Computed values

With r2SCAN+U, we obtain for Co2V2O7 (C2/c) a computed lowest direct bandgap of 2.41 eV. With DFT (r2SCAN), we obtain for SrCu4O3 (C2/m) a cell volume per atom of 15.2 Å^3/atom. With r2SCAN+U, we obtain for TiTaO₄ (I4₁md, #109) a rigidity modulus of 102 GPa and a Young's modulus E of 266 GPa. Calculations on NbO₂I (Pnma, #62) with r2SCAN+D4 yield a computed E_gap of 1.14 eV.